With r2SCAN, we obtain for AuCu3-type YIn3 (-4.5% equibiaxial strain in (001)) a resistivity times mean free path, ρλ (along c) of 12.97 10⁻¹⁶ Ω m², an energy relative to the unstrained cell of 42.03 meV/atom and a mean in-plane stress, positive in tension of -6.002 GPa. Calculations on HfZrC2 in P4/mmm with r2SCAN yield a resistivity times mean free path, ρλ (along c) of 29.95 10⁻¹⁶ Ω m². Calculations on TiNbC2 in P4/mmm (superlattice with 1/1 periodicity) with PBE yield a resistivity times mean free path, ρλ (along c) of 9.662 10⁻¹⁶ Ω m². With r2SCAN, we obtain for rock-salt ZrC in Fm-3m (+3% biaxial strain in the (001) plane, other dimensions held) a resistivity times mean free path, ρλ (along c) of 33.94 10⁻¹⁶ Ω m², an energy relative to the unstrained cell of 38.65 meV/atom and a mean in-plane stress, positive in tension of 14.56 GPa. With PBE, we obtain for α-tungsten monocarbide a resistivity times mean free path, ρλ (along c) of 28.53 10⁻¹⁶ Ω m². Calculations on VPdSi in P4/nmm with PBEsol yield a resistivity times mean free path, ρλ (along c) of 30.80 10⁻¹⁶ Ω m². Calculations on HfTiN2 in P4/mmm (1 + 1 superlattice) with r2SCAN yield a resistivity times mean free path, ρλ (along c) of 6.286 10⁻¹⁶ Ω m². Calculations on LiPt in P-6m2 with r2SCAN yield a resistivity times mean free path, ρλ (along c) of 33.53 10⁻¹⁶ Ω m². With PBEsol, we obtain for Ta2Be in I4/mcm a resistivity times mean free path, ρλ (along c) of 7.206 10⁻¹⁶ Ω m². With r2SCAN, we obtain for W2Ge3 in I4/mmm a resistivity times mean free path, ρλ (along c) of 16.08 10⁻¹⁶ Ω m². With PBEsol, we obtain for 3R-calcium disilicide in R-3m (P = 4 GPa) a resistivity times mean free path, ρλ (along c) of 32.54 10⁻¹⁶ Ω m². Calculations on BaAlGe in I4_1md with PBEsol yield a resistivity times mean free path, ρλ (along c) of 23.72 10⁻¹⁶ Ω m². With r²SCAN+D3(BJ), we obtain for Al3N2P in P3m1 a resistivity times mean free path, ρλ (along c) of 77.28 10⁻¹⁶ Ω m². With PBEsol, we obtain for TaW in P4/mmm (superlattice with 3/3 periodicity) a resistivity times mean free path, ρλ (along c) of 9.319 10⁻¹⁶ Ω m². With PBEsol, we obtain for LaZn5 in P6/mmm a resistivity times mean free path, ρλ (along c) of 12.64 10⁻¹⁶ Ω m². With PBEsol, we obtain for HfZrSiN3 in I4mm a resistivity times mean free path, ρλ (along c) of 72.72 10⁻¹⁶ Ω m². Calculations on SrZn5 in P6/mmm with r2SCAN yield a resistivity times mean free path, ρλ (along c) of 11.07 10⁻¹⁶ Ω m². With r2SCAN, we obtain for cubic titanium(IV) carbide (under biaxial strain of +1.6% in the (001) plane, other dimensions fixed) a resistivity times mean free path, ρλ (along c) of 23.66 10⁻¹⁶ Ω m², an energy relative to the unstrained cell of 10.07 meV/atom and a mean in-plane stress, positive in tension of 9.565 GPa. Calculations on LuRu2Si2 in I4/mmm with PBEsol yield a resistivity times mean free path, ρλ (along c) of 9.507 10⁻¹⁶ Ω m². Calculations on L11 PtCu in R-3m (at 20 GPa) with PBE yield a resistivity times mean free path, ρλ (along c) of 13.97 10⁻¹⁶ Ω m². Calculations on TiTaNbC3 in I4mm with r²SCAN+SOC yield a resistivity times mean free path, ρλ (along c) of 8.307 10⁻¹⁶ Ω m². Calculations on rutile-type rhodium(IV) oxide (P = 1.5 GPa) with PBEsol yield a resistivity times mean free path, ρλ (along c) of 11.95 10⁻¹⁶ Ω m². With r2SCAN, we obtain for TiZr2N3 in I4/mmm (at the lattice parameters of HfZr2N3) a resistivity times mean free path, ρλ (along c) of 19.87 10⁻¹⁶ Ω m². With r2SCAN, we obtain for IrO2 in P42/mnm (at 1.5 GPa) a resistivity times mean free path, ρλ (along c) of 15.96 10⁻¹⁶ Ω m².